an optimally tuned hybrid (PBE-based) predicts that CaHfP2O8 (C2/m, No. 12) has a tuned short-range exact-exchange mixing parameter of 36.8 % and a position variance ⟨r²⟩ − ⟨r⟩² of the tuning Wannier function of 0.94 Å².